First-principles data

According to RPBE, a single Rh adatom at a B-type step on Rh(111) with 50% Ge in the edge row, at every other site (remark: the adatom is metastable, as it's lower once it enters or rearranges the surface; the added element's arrangement is assumed) has an E(step foot) − E(terrace) of -0.773 eV.